We ran r2SCAN+rVV10 (on a learned potential's structures, which DFT didn't relax again where its forces were small, with any size correction from that potential's own relaxations) on Cl₄CsTl₃ [Im3̄m] (ion: Cl, by: vacancy, directions: 3) and found that its 3D percolation barrier for vacancy-mediated Cl migration is 0.24 eV.
We ran r2SCAN (on a learned potential's structures, which DFT didn't relax again where its forces were small, with any size correction from that potential's own relaxations) on α-CsCl [Pm-3m] (ion: Cl, by: vacancy, directions: 3) and found that its 3D percolation barrier for vacancy-mediated Cl migration is 0.38 eV.